Calculated properties

Task: estimate the r²SCAN result for an In vacancy with added 3 H near the interface of amorphous HfO2 on amorphous In3GaZn2O8 (3.2 Å into the amorphous In3GaZn2O8 from interface 1) (remark: one site in one model; not checked against measurements).
Answer: energy required to remove 3 H as free atoms, with EF at the mid-gap of amorphous In3GaZn2O8 13.05 eV and Eb relative to 3 free H atoms (positive if bound), EF at the CBM of a-In3GaZn2O8 11.65 eV